DFT results

Ti2Cr2N3 in Fmmm | DFT-PBEsol | V/N 9.4 A^3/atom